Simulation summary

[r²SCAN with spin–orbit coupling] Ba2 Bi1 Ca2 S1 Sb1 (space group I4mm), electron carriers (remark: The undoped crystal's own electrons and holes change the coefficient by 10 μV/K or more up to 10¹⁸ per cm³ at 600 K and up to 10¹⁹ at 900 K, and the second set's often at heavier doping and lower temperature too. Those values hang on the gap, and on giving electrons and holes the same relaxation time. r2SCAN usually makes a gap too narrow. HSE06 gives these bands a gap of 0.56 eV): S at carrier concentration 1e+18 cm⁻³ and T = 900 K = -88 uV/K, S at carrier concentration 1e+19 cm⁻³ and T = 900 K = -258 uV/K, S at carrier concentration 1e+20 cm⁻³ and T = 900 K = -146 uV/K